Calculated properties

r²SCAN gives ZrNb4Mn5 (space group P4/mmm) a density of states within about 0.2 eV of the Fermi energy of 0.383 states/eV per atom.

HSE gives Ta3V3Rh2 (space group R32, rhombohedral) a density of states within about 0.2 eV of the Fermi energy of 0.379 states/eV per atom.

r2SCAN+rVV10 gives NiAgCu4Al2(11-20) (space group R3m, rhombohedral) (10.3 Å film) (remark: doubtful) a density of states within about 0.2 eV of the Fermi energy of 0.386 states/eV per atom.

r²SCAN predicts that the (110) surface of CrGeO4 (space group I41md) (8.8 Å film) has a density of states within about 0.2 eV of the Fermi energy of 0.283 states/eV per atom, a spin polarization near the Fermi level of 100 % and a largest on-site spin moment of 2.136 μB.